| Compound | Symmetry | Functional | Vibrational free energy F_vib at T = 50 K [meV atom⁻¹] | Vibrational free energy F_vib at T = 100 K [meV atom⁻¹] | Vibrational free energy F_vib at T = 200 K [meV atom⁻¹] | Vibrational free energy F_vib at T = 298 K [meV atom⁻¹] | Vibrational free energy F_vib at T = 600 K [meV atom⁻¹] | Vibrational free energy F_vib at T = 1000 K [meV atom⁻¹] |
|---|---|---|---|---|---|---|---|---|
| MgGaRhO4 | Imma | DFT-r2SCAN | 75 | 75 | 69 | 57 | -15 | -165 |
| LiRbCl2 | Cmcm | r2SCAN+rVV10 | 30 | 25 | 2 | -32 | -177 | -429 |